{"compound": "Mn3FeSe6", "space_group": "R3", "method": "r²SCAN", "volume [Å³ per atom]": 20.6}
{"compound": "Sc3RuRh2Si3", "space_group": "Amm2", "method": "r²SCAN", "volume [Å³ per atom]": 15.6}
{"compound": "TlReCl6", "space_group": "R-3", "method": "r2SCAN+rVV10", "volume [Å³ per atom]": 24.8}
{"compound": "NbMoNi6", "space_group": "Pmm2", "method": "r²SCAN", "volume [Å³ per atom]": 11.8}
{"compound": "Sc6Ge2As3Te", "space_group": "C2/m", "method": "r²SCAN", "volume [Å³ per atom]": 21.5}
{"compound": "Sr3Pd3Ag", "space_group": "Cmcm", "method": "r²SCAN", "volume [Å³ per atom]": 25.4}
{"compound": "Fe4Ni5Pt2", "space_group": "C2/m", "method": "r²SCAN", "volume [Å³ per atom]": 12.1}
{"compound": "Ag2Cu2F7", "space_group": "C2/m", "method": "r2SCAN+U", "volume [Å³ per atom]": 12.8}
{"compound": "(NF4)(BF4)", "space_group": "Pbcm", "method": "r2SCAN+rVV10", "volume [Å³ per atom]": 11.6}
{"compound": "Ag3Bi2SnSe6", "space_group": "C2/m", "method": "r²SCAN", "volume [Å³ per atom]": 24.3}
{"compound": "C13H18N4O3", "space_group": "C2/c", "method": "r2SCAN+rVV10", "volume [Å³ per atom]": 8.7}
{"compound": "Ba6Pd2P", "space_group": "Pnnm", "method": "r²SCAN", "volume [Å³ per atom]": 46.4}
{"compound": "SrAg2Al5", "space_group": "Immm", "method": "r²SCAN", "volume [Å³ per atom]": 19.8}
{"compound": "NbPd9Ga2", "space_group": "P4/mmm", "method": "r²SCAN", "volume [Å³ per atom]": 14.9}
{"compound": "FrLiCdS2", "space_group": "I-4m2", "method": "r2SCAN+rVV10", "volume [Å³ per atom]": 25.9}
{"compound": "MnRh5Ga4", "space_group": "P4/mmm", "method": "r²SCAN", "volume [Å³ per atom]": 13.6}